Calculated properties

Substitutional Ti on the In site in tetragonal AlInP2 in P-4m2 was studied in r2SCAN meta-GGA, where its Ti–P nearest-neighbour bond length for charge +1 equals 2.42 Å, its Ti off-site displacement, q = +1 equals 0.02 Å, its Ti–P nearest-neighbour bond length for charge 0 equals 2.46 Å, its Ti off-site displacement, q = 0 equals 0.01 Å, its Ti–P nearest-neighbour bond length for charge -1 equals 2.48 Å and its Ti off-site displacement, q = -1 equals 0.01 Å.